Simulation summary

orthorhombic ZrSi3O8 (Cmmm) | r2SCAN | average volume per atom: 9.0 Å³/atom